- a free-standing (001) film of 6 cation layers cut from monoclinic (P21/c) ZrO2, with 1 H2O taken up on each face per 27 Å² cell: one-shot HSE06 on r2SCAN+rVV10 orbitals and geometries (remark: the same calculation in r2SCAN+rVV10 missed its lab check) surface energy (mean of both faces, relative to the crystal and free H2O at 0 K) 0.41 J/m^2, adsorption energy per H2O relative to the bare film (negative if favorable) -1.792 eV
- free-standing (100) slab of monoclinic (P21/c) HfO2 with 12 cation layers, zero adsorbate coverage: r2SCAN on r2SCAN+rVV10 geometries (remark: not checked against measurements) surface energy (mean of both faces) 1.96 J/m^2, ΔE_tot w.r.t. the bulk P21/c phase 277.8 meV per cation, abs. face-to-face vacuum-level offset 0.00 eV